DFT results

r²SCAN gives the (110) surface of Ta3NbC in C2/m (12.5 Å film) a density of states within about 0.2 eV of the Fermi level of 0.738 states/eV per atom. BEEF-vdW gives tetragonal YPdBC (1 0 0) in P4/nmm (9.3 Å slab) a density of states within about 0.2 eV of the Fermi level of 0.242 states/eV per atom. GGA-PBEsol predicts that monoclinic Ag-Zn compound AgZn4 (1 0 0) in C2/m (11.8 Å slab) has a density of states within about 0.2 eV of the Fermi level of 0.284 states/eV per atom. GGA-PBEsol predicts that the (10-10) surface of Mg2LaAu4Zn in R-3m (5.2 Å film) has a density of states within about 0.2 eV of the Fermi level of 0.498 states/eV per atom. HSE gives the (110) surface of MgIr8 in I4/mmm (11.5 Å film) a density of states within about 0.2 eV of the Fermi level of 0.773 states/eV per atom. GGA-PBEsol gives a (100) film of SrPdZnSn2 (about 9 Å thick (on the ordered crystal's own axes), with Pt for the outermost Pd) (remark: doubtful) a density of states within about 0.2 eV of the Fermi level of 0.568 states/eV per atom. HSE predicts that a (001) film of ThC (about 8 Å thick, with Y for the outermost Th) has a density of states within about 0.2 eV of the Fermi level of 0.249 states/eV per atom. GGA-PBEsol predicts that a (0 0 1) slab of monoclinic V8AlGe2 (vanadium aluminum germanide) in C2/m (5.6 Å slab) has a density of states within about 0.2 eV of the Fermi level of 1.237 states/eV per atom. rev-vdW-DF2 predicts that tetragonal Ca-Sc-Ti-Pt compound CaScTiPt2 (1 0 0) in I-4m2 (13.1 Å slab) has a density of states within about 0.2 eV of the Fermi level of 1.041 states/eV per atom. HSE gives a (100) slab of CaRuP (calcium ruthenium phosphide) (ca. 12 Å thick, in the ordered crystal's own setting) a density of states within about 0.2 eV of the Fermi level of 0.518 states/eV per atom. HSE gives Mo3RuCo2Si3 in P3m1 a density of states within about 0.2 eV of the Fermi level of 0.409 states/eV per atom. GGA-PBEsol gives orthorhombic LaNi2SbN in Cmcm a density of states within about 0.2 eV of the Fermi level of 0.659 states/eV per atom. HSE12s predicts that a (110) film of Sc4RhGa3 (about 9 Å thick, with In for the outermost Ga) has a density of states within about 0.2 eV of the Fermi level of 0.553 states/eV per atom. LDA predicts that the (001) surface of Ti2NiAs in P21/m (13.1 Å film) has a density of states within about 0.2 eV of the Fermi level of 1.100 states/eV per atom. MVS gives tetragonal Pt-Cu compound PtCu3 (1 0 0) in I4/mmm (5.6 Å slab) a density of states within about 0.2 eV of the Fermi level of 0.303 states/eV per atom. HISS predicts that a (1 1 0) slab of monoclinic RhIr2Te6 (rhodium iridium telluride) in C2/m (7.9 Å slab) has a density of states within about 0.2 eV of the Fermi level of 0.372 states/eV per atom. LDA predicts that the (100) surface of NiAl2 in I4/mmm (6.0 Å film) (remark: doubtful) has a density of states within about 0.2 eV of the Fermi level of 0.602 states/eV per atom. r²SCAN gives cubic La-Y-Ag-Cu compound LaYAgCu in F-43m a density of states within about 0.2 eV of the Fermi level of 0.692 states/eV per atom and a mean Fermi velocity of 4.317 10⁵ m/s. HSE12s gives the (10-10) surface of Sc2RhGa3 in P63/mmc (9.1 Å film) a density of states within about 0.2 eV of the Fermi level of 0.443 states/eV per atom. rVV10 gives a (1 0 0) slab of tetragonal BaCuSi (barium copper silicide) in P4/nmm (6.2 Å slab) a density of states within about 0.2 eV of the Fermi level of 0.648 states/eV per atom. SCAN+rVV10 predicts that hexagonal Pd6Sb2P (10-10) in P-62m (6.0 Å slab) has a density of states within about 0.2 eV of the Fermi level of 0.336 states/eV per atom. GGA-PBEsol gives the (11-20) surface of LaIrGe in P63/mmc (4.3 Å film) (remark: doubtful) a density of states within about 0.2 eV of the Fermi level of 0.522 states/eV per atom. LDA gives tetragonal Sr-Mg-Au-Ga compound SrMg2AuGa (1 0 0) in I4mm (8.9 Å slab) a density of states within about 0.2 eV of the Fermi level of 0.694 states/eV per atom. GGA-PBEsol gives the (101) surface of Fe8Si in I4/mmm (9.3 Å film) a density of states within about 0.2 eV of the Fermi level of 1.027 states/eV per atom, a spin polarisation near the Fermi level of -22.65 % and a largest spin moment on one atom of 2.706 μB.